compound  symmetry  system  theory  remark  result
Sn4Ge3Si5  Cm  +1% biaxial strain in the (010) plane  LDA  -  density of electronic states g(E) within roughly 0.4 eV on either side of the Fermi level 0.066 states/eV per atom; strain energy 2.030 meV per atom; average in-plane stress (tensile positive) 1.286 GPa
Ta3CN2  Amm2  -  rVV10  -  density of electronic states g(E) within roughly 0.4 eV on either side of the Fermi level 0.253 states/eV per atom
SbVS4  P-6m2  spins ferromagnetic  LDA  -  density of electronic states g(E) within roughly 0.4 eV on either side of the Fermi level 0.581 states/eV per atom; spin polarisation in the vicinity of the Fermi level -11.09 %; largest local spin magnetic moment μ_spin 0.514 μ_B
RuCu9Al2  P-3m1  at 10 GPa  LDA  -  density of electronic states g(E) within roughly 0.4 eV on either side of the Fermi level 0.457 states/eV per atom
Ta3FeS6  P6322  spins ferromagnetic  PBE  -  density of electronic states g(E) within roughly 0.4 eV on either side of the Fermi level 0.383 states/eV per atom; spin polarisation in the vicinity of the Fermi level 7.78 %; largest local spin magnetic moment μ_spin 0.718 μ_B
Cu4BiAs3S4  Pm  -0.8% biaxial strain in the (001) plane  PBEsol  doubtful: the average over energy may be far from the value at the Fermi level itself, and can even change the other way  density of electronic states g(E) within roughly 0.4 eV on either side of the Fermi level 0.132 states/eV per atom
Ag2In  Pmm2  -  PBE+D3  -  density of electronic states g(E) within roughly 0.4 eV on either side of the Fermi level 0.284 states/eV per atom
Nb4S5Se3  P3m1  -  PBE+D3(BJ)  doubtful  density of electronic states g(E) within roughly 0.4 eV on either side of the Fermi level 0.696 states/eV per atom
TiVO4  P-421m  -1% uniaxial strain along [001]  WC  -  density of electronic states g(E) within roughly 0.4 eV on either side of the Fermi level 0.378 states/eV per atom; spin polarisation in the vicinity of the Fermi level 84.63 %; largest local spin magnetic moment μ_spin 0.877 μ_B
Si2CGe  P3m1  +1.5% biaxial strain in the (0001) plane  GFN1-xTB (tight binding)  -  density of electronic states g(E) within roughly 0.4 eV on either side of the Fermi level 0.056 states/eV per atom; strain energy 4.785 meV per atom; average in-plane stress (tensile positive) 3.108 GPa
W2GeSiO8  Pmmm  -  LDA  -  density of electronic states g(E) within roughly 0.4 eV on either side of the Fermi level 0.297 states/eV per atom
FeWN2  P-6m2  -  WC  -  density of electronic states g(E) within roughly 0.4 eV on either side of the Fermi level 0.534 states/eV per atom; largest local spin magnetic moment μ_spin 2.698 μ_B